Al3Ga2RuSc3 (space group P-62m, no. 189) by HSE06 hybrid DFT (remark: doubtful: it includes the strain energy of another functional's geometry) => ΔEf -0.76 eV per atom
Au8Co (space group I4/mmm, no. 139) by PET-OMat-S (machine-learned potential) (remark: not the ground state) => ΔEf 0.08 eV per atom
CaScCuSe3 (space group P21/m) by MACE-MPA-0 (machine-learned potential) => ΔEf -1.43 eV per atom
Ti3Mo5 (space group C2/m) by vdW-DF3-opt1 (remark: doubtful: it includes the strain energy of another functional's geometry) => ΔEf -0.12 eV per atom
L12 Ni3Ge by DFT-LDA => ΔEf -0.31 eV per atom [observed: formation enthalpy -117 kJ/mol, or -0.303 eV/atom]
Al2InP3 (space group C2/m, no. 12) by r2SCAN meta-GGA => ΔEf -0.36 eV per atom
Cu4ScMg (space group F-43m, no. 216) by r²SCAN+SOC => ΔEf -0.23 eV per atom
In6Cu3Co (space group P3m1, no. 156) by BEEF-vdW (remark: doubtful: it includes the strain energy of another functional's geometry) => ΔEf 0.09 eV per atom
CuRb2Cs3Sb2 (space group R-3m, no. 166) by WC (remark: doubtful: it includes the strain energy of another functional's geometry) => ΔEf -0.36 eV per atom
Ag2CaBa2S4 (space group C2/m, no. 12) by SOGGA (remark: doubtful: it includes the strain energy of another functional's geometry) => ΔEf -1.42 eV per atom
AlLiK2H6 (space group Fm-3m, no. 225) by DFT (PBEsol) => ΔEf -0.31 eV per atom
Ni2AuSn2Sb2 (space group R-3m) by DFT-LDA => ΔEf -0.11 eV per atom
CdZnPtPd3 (space group I4/mmm, no. 139) by HSE06 hybrid DFT => ΔEf -0.43 eV per atom
CaAg2SnS4 (space group I-42m) by optB88-vdW (remark: doubtful: it includes the strain energy of another functional's geometry) => ΔEf -0.81 eV per atom
Ru4Co2Ge2Si (space group Amm2, no. 38) by DFT (PBEsol) => ΔEf -0.14 eV per atom
ZnPtHf (space group P-62m, no. 189) by HSE06 hybrid DFT => ΔEf -0.90 eV per atom
NiPt4Co4 (space group I4/mmm, no. 139) by vdW-DF-C09 (remark: doubtful: it includes the strain energy of another functional's geometry) => ΔEf -0.04 eV per atom
Au5Pd7 (space group C2/m, no. 12) by r2SCAN meta-GGA => ΔEf -0.06 eV per atom
In2AlRh (space group Pnma, no. 62) by PET-OMat-S (machine-learned potential) => ΔEf -0.29 eV per atom
AlRu4Ta2Ti (space group P4/mmm, no. 123) by r²SCAN+SOC (remark: doubtful: it includes the strain energy of another functional's geometry) => ΔEf -0.69 eV per atom
MoKCs2Br4Cl2 (space group I4/mmm, no. 139) by optPBE-vdW => ΔEf -1.68 eV per atom
Mo2TaBC (space group Pmc21, no. 26) by TM => ΔEf -0.16 eV per atom
ZnNaKO2 (space group C2/c, no. 15) by MACE-MPA-0 (machine-learned potential) => ΔEf -1.47 eV per atom
HfSeTe (space group P-3m1, no. 164), 2D sheet, 1 layer by r²SCAN+D3(BJ) => ΔEf -1.18 eV per atom